Calculated properties

Q: What does harmonic transition-state theory on rev-vdW-DF2 give for the elementary step (CH3)3CNH2(ads) → (CH3)3CNH(ads) + H(ads) on Mo(110) at a toluene precoverage of 1.1 nm⁻² (surface cell area 1.75 nm²) (remark: this method missed its lab check on clean surfaces' barriers; any barrier to entering the layer is left out; may be too fast, as any rise to the separated fragments isn't counted)?
A: The log10 of the reaction probability per collision from the gas (300 °C, if the layer doesn't block it) is 0.0.